Computed values

According to PET-MAD-S 1.6 (machine-learned potential), LiMoOsIn in F-43m has a volume of 15.3 Å³ per atom.